## (010) monoclinic Sn<sub>5</sub>HgSe<sub>6</sub> surface (C2/m, monoclinic), 12.5 Å slab
DFT-LDA results
remark: doubtful: it includes the strain energy of another functional's geometry
surface energy per unit area: 0.54 J m-2